First-principles data

AgLa₂ (space group #139) by r2SCAN -> net magnetic moment μ 0.45 μB per atom
Cr₄CoMgO₈ (space group #216) by r2SCAN+U -> energy above hull (E_hull) 1 meV per atom, calculated density 4.79 g cm⁻³